DFT results

MACE-MPA-0 (machine-learned potential) gives BaAu$_{2}$SnTe$_{2}$Se$_{2}$ [C2, No. 5] a volume per atom of 33.7 A^3/atom.
HSE06 gives VNi2Si3 [P-4m2] a volume per atom of 13.1 A^3/atom.
PET-MAD-S 1.6 (machine-learned potential) gives Al2AsSb [P-4m2] (-1% uniaxial strain along [110]) a volume per atom of 26.1 A^3/atom.
r²SCAN predicts that Si$_{3}$Se$_{4}$ [Pbam, No. 55] (under uniaxial strain of -0.8% in the [010] direction) has a volume per atom of 21.9 A^3/atom.